First-principles data

* Bi1 O3 Sb1 [C2/c]: r²SCAN ΔHf -1.26 eV atom⁻¹
* C6H12N2O7Te [P-1]: r²SCAN+rVV10 ΔHf -0.60 eV atom⁻¹